Computed values

* zinc-blende GaAs, arsenic vacancy defect (VAs), N↑ − N↓ equivalent to 1 μB at q = 0 and 0 μB at q = -1: HSE (remark: one charge is never the lowest (negative U); one vibration describes it poorly; such barriers missed their lab check, and real ones can be far lower) classical electron capture barrier at charge 0 from the configuration coordinate diagram 0.00 eV, Marcus barrier for conduction-band electron capture by the 0 charge state 0.01 eV, non-radiative hole-capture barrier by Marcus theory, starting from charge state -1 0.00 eV
* diamond cubic Si (Fd-3m), vacancy of Si next to interstitial H, net spin 0 μB at charge +1 and 1 μB at charge 0: r²SCAN (remark: the carrier changes its orbital on the way; from an extrapolated curve; such barriers missed their lab check, and real ones can be far lower) classical electron capture barrier at charge +1 from the configuration coordinate diagram 0.93 eV
* 4H-SiC, interstitial nitrogen atom (Nᵢ), net magnetization 1 μB (q = 0), 0 μB (q = -1), metastable geometry for q = 0: HISS (remark: one vibration describes it poorly; such barriers missed their lab check, and real ones can be far lower) classical electron capture barrier at charge 0 from the configuration coordinate diagram 0.01 eV, Marcus barrier for conduction-band electron capture by the 0 charge state 0.00 eV, classical hole-capture energy barrier from the crossing of the configuration-coordinate curves, initial charge -1 0.89 eV, non-radiative hole-capture barrier by Marcus theory, starting from charge state -1 0.13 eV
* monoclinic ZrO2 (P21/c), vacancy of Zr, net spin 1 μB at charge -3 and 0 μB at charge -4: HISS (remark: one charge is never the lowest (negative U); such barriers missed their lab check, and real ones can be far lower) classical electron capture barrier at charge -3 from the configuration coordinate diagram 0.60 eV, Marcus barrier for conduction-band electron capture by the -3 charge state 0.62 eV